crystal; symmetry; functional; remark; result
La₂HfO₄; Pnma; r2SCAN; -; ΔEf -3.4 eV/atom
BiAl₂O₅; Pnma; r2SCAN+rVV10; -; calculated smallest direct gap 0.48 eV
Cs₉Os₄O₂₁; P1; r2SCAN; the magnetic order is undecided; "maximum local magnetic moment 0.91 μ_B; μ_0M_s 0.01 T"
AuTaWTe5; P21/m; r2SCAN+rVV10; -; magnetic moment per atom 0.0 μB/atom